Calculated properties

[DFT-r2SCAN] Al3Sc(111)/Ti-terminated TiN(111) coincidence interface with an interstitial C atom, most energetically favourable site, 1 impurity atom per 0.87 nm², cell matching 1:4, misorientation 0°, strain on TiN -3.4%/-3.4% (remark: an idealized interface, with no sites tried inside the TiN): shortest C-Al distance from the solute = 1.99 angstrom, shortest C-Ti distance from the solute = 2.10 angstrom, shortest C-Sc distance from the solute = 2.13 angstrom, shortest C-N distance from the solute = 2.62 angstrom, atomic volume of the C solute (Voronoi) = 8.9 Å^3
[DFT-r2SCAN] C at the coincidence interface of Al(111) with Al2-terminated α-Al2O3(0001), most stable site, one solute atom per 0.83 nm², matched at 3:1 surface cells, rotated by 30°, Al2O3 strained by 2.8% and 2.8% (remark: an idealized interface, with no sites tried inside the Al2O3; the interface's composition is only metastable; a lower, rearranged form isn't counted): shortest C-Al distance from the solute = 1.85 angstrom, Bader charge of solute C = -2.95 e, atomic volume of the C solute (Voronoi) = 11.4 Å^3
[DFT-r2SCAN] interstitial C at the coincidence interface of Al-terminated θ-CuAl2(001) with TiN(001), most energetically favourable site, 1 impurity atom per 0.72 nm², cell matching 1:4, misorientation 0°, strain on TiN 0.3%/0.3% (remark: an idealized interface, with no sites tried inside the TiN): shortest C-Al distance from the solute = 2.05 angstrom, shortest C-Ti distance from the solute = 2.15 angstrom, Bader charge of solute C = -2.89 e, atomic volume of the C solute (Voronoi) = 9.8 Å^3
[DFT-r2SCAN] interstitial C in the Σ5 (210)[001] symmetric tilt GB of the L1_2 phase Al3Sc, preferred segregation site, areal solute density 1/1.12 nm⁻²: shortest C-Al distance from the solute = 2.03 angstrom, shortest C-Sc distance from the solute = 2.24 angstrom, Bader charge of solute C = -3.18 e, atomic volume of the C solute (Voronoi) = 9.4 Å^3
[DFT-r2SCAN] Al3Sc(111)/WC-type TaN(0001) CSL heterointerface (N-terminated TaN) with interstitial C, most energetically favourable site, 1 impurity atom per 0.87 nm², cell matching 1:4, misorientation 0°, strain on TaN -1.6%/-1.6% (remark: an idealized interface, with no sites tried inside the TaN): shortest C-Al distance from the solute = 2.02 angstrom, shortest C-Sc distance from the solute = 2.14 angstrom, shortest C-N distance from the solute = 2.59 angstrom, Bader charge of solute C = -3.22 e, atomic volume of the C solute (Voronoi) = 9.0 Å^3